crystal & system & functional & remark & result \\
\hline
non-crystalline SiO2 with 4.1 surface OH groups per square nanometer & NH3 adsorbed on a full inhibitor layer of bis(dimethylamino)dimethylsilane (bound by SiMe2(NMe2)2 + H* → SiC4H12N* + C2H7N; 2.1 per nm²), 10 Pa gas pressure, 1.45 nm² cell & transition-state theory on ωB97M-V//r2SCAN+rVV10 & r2SCAN+rVV10 missed its lab check on layers' densities and losses; one patch of a glass that a learned potential made; the slab has a lower form & base-10 logarithm of the equilibrium fractional coverage of the intact adsorbate at 250 °C, without reactions -8.6 \\
a-Si3N4 slab terminated by NH2 (4.3 nm⁻²) and NH (4.3 nm⁻²) & MoO2Br2 adsorbed on a full inhibitor layer of acetylacetone (enol) (bound by Hacac + NH2* → C5H7O2* + NH3; 3.4 per nm²), less one molecule per cell,, 10 Pa gas pressure, 1.16 nm² cell & transition-state theory on r2SCAN+rVV10 & not checked against measurements; one patch of a glass that a learned potential made; the slab has a lower form; with estimated vibrations & base-10 logarithm of the equilibrium fractional coverage of the intact adsorbate at 400 °C, without reactions -5.8 \\
pristine W(110) & MoCl5 adsorbed on a full inhibitor layer of diethyl sulfide (bound by Et2S → C2H5S* + C2H5*; 2.7 per nm²), less one molecule per cell,, 10 Pa gas pressure, 1.48 nm² cell & transition-state theory on optB88-vdW//r2SCAN+rVV10 & not checked against measurements; the inhibitors move aside, over an unknown barrier; with estimated vibrations & base-10 logarithm of the equilibrium fractional coverage of the intact adsorbate at 400 °C, without reactions 0.0 \\